Formula  Symmetry  System  Functional  Lowest optical phonon at the zone centre (negative if imaginary) [cm⁻¹]
HfN2Ti  P4/nmm, no. 129  -  PET-MAD-S 1.6 (machine-learned potential)  94.63
N3Nb2Ti  I4/mmm, no. 139  -  PET-OMat-S (machine-learned potential)  96.49
Cl2CuNa  P4/mmm, no. 123  -  PET-OMat-S (machine-learned potential)  -95.88
Fe2Mn  I4/mmm, no. 139  -  MACE-MPA-0 (machine-learned potential)  88.61
HgSeTeZn  R3m, no. 160  cell parameters taken from CdZnSeTe  MACE-MPA-0 (machine-learned potential)  26.78
As2ClITe2  P3m1, no. 156  -  PET-OMAD-S+D3(BJ) (machine-learned potential)  29.22
Br7ITaY  P1, no. 1  -  SevenNet-l3i5+D3(BJ) (machine-learned potential)  26.99
CsCl-type RuTi  -  under uniaxial strain of -2.4% in the [110] direction  r2SCAN  225.3